DFT (r2SCAN) predicts that AgIn2SbTe2 (Cmc21) (remark: doubtful: the gap is so narrow that the bands may be inverted) has a hole mass (harmonic mean over directions) of 1.128 m_e.
DFT (r2SCAN) gives the (101̄0) face of CuIn₃La₃Pd₂ (P6̄2m) (film 13.2 angstroms in thickness) a mean distance to the nearest neighbour of 2.905 Å, a distance between the film's outermost nuclei of 11.82 Å and a shortest distance between two atoms of 2.768 Å.
DFT-PBEsol predicts that a neutral Co vacancy in CoIn₅Yb (P4/mmm) (28 atoms/cell) (remark: doubtful: the average over energy may be far from the value at the Fermi level itself, and can even change the other way) has a density of states within about 0.4 eV of the Fermi level of 1.408 states/eV per atom.
DFT (r2SCAN) predicts that a neutral P vacancy (site 1 of 3) in ordered GaP₀.₇₅As₀.₂₅ (P222₁) (32-atom supercell, referenced to the pure elements) has a defect formation energy of 3.8 eV.
HISS gives WZn₃Zr₄ (P4/mmm) a density of states within about 0.4 eV of the Fermi level of 0.536 states/eV per atom.
DFT (r2SCAN) gives substitutional Ga on the Cd site in CdCs₂S₂ (Ibam) (1 in every 6 substituted) a computed widest gap near the Fermi level of 2.256 eV and a computed gap between filled and empty levels of 0.240 eV.
PET-MAD-S 1.6 (machine-learned potential) predicts that Ti5AlPb2 (I4/mcm) has an energy of formation of -0.2 eV/atom.
MACE-MPA-0 (machine-learned potential) predicts that a neutral Mg-on-Pb antisite defect (site 1 of 3) in MgPb₃S₃Se (R3m) (32-atom supercell, referenced to the pure elements) has a defect formation energy of -1.2 eV.
hybrid DFT (HSE06) predicts that a neutral Mg vacancy (next to 2 Au, 5 La, 4 Mg and 1 Pd) in AuLa₂Mg₄Pd (Amm2) (32 atoms/cell) has a density of states within about 0.4 eV of the Fermi level of 0.511 states/eV per atom.
DFT (r2SCAN) predicts that Ni₂YZn₄ (I4/mmm) has a density of states within about 0.2 eV of the Fermi level of 0.460 states/eV per atom.
DFT (LDA) predicts that the (001) face of rock salt chromium mononitride (film 18.2 angstroms in thickness) (remark: not the ground state) has a work function of 3.9 eV.
r2SCAN+D3(BJ) predicts that the (101) face of AgHfTa (P4/nmm) (film 12.8 angstroms in thickness) has a computed band gap of 0.0 eV.